formula	case	functional	remark	result
amorphous SiO2 with a surface Si-CH3 density of 4.1 nm⁻²	etch step (*O)2Si(CH3)2 + HF(g) → (*O)2SiF(CH3) + CH4(g) (HF replacing CH3), reacting Si: initial d(Si-O) = 1.64, 1.65 Å, d(Si-C) = 1.84, 1.85 Å, 1.84 Å bond broken, 1.45 nm² supercell	HSE06-D3(BJ)//r²SCAN+rVV10	not checked against measurements; one patch of a glass that a learned potential made; one site of one small amorphous model	energy change on adsorption of the intact reactant (negative if bound) -0.39 eV
otherwise H-covered Si(001)-2×1	reaction Si3H8(g) → SiH(SiH3)2* + H* (dissociative adsorption) at the two atoms of one dimer (bare Si and bare Si), 2.36 nm² cell	RPBE//r²SCAN+rVV10	not checked against measurements	energy of adsorption before reaction, with negative values for bound states 0.19 eV; overall reaction energy, from the separated reactants to the product -1.70 eV